formula & space group & functional & result \\
\hline
FeSbO4 & I-4m2, No. 119 & r2SCAN+U & Sb–O nearest-neighbor distance 1.96 Å; Fe–O nearest-neighbor distance 2.01 Å \\
CaCu10In & Pmmm, No. 47 & r2SCAN & shortest Cu–Cu bond length 2.43 Å; Cu–In nearest-neighbor distance 2.74 Å; Ca–Cu nearest-neighbor distance 2.91 Å \\
NaPu2F7 & R-3m, No. 166 & r2SCAN+U & Pu–F nearest-neighbor distance 2.21 Å; Na–F nearest-neighbor distance 2.50 Å \\
NdCuAl & P-62m, No. 189 & r2SCAN & Cu–Al nearest-neighbor distance 2.61 Å; Nd–Cu nearest-neighbor distance 2.97 Å \\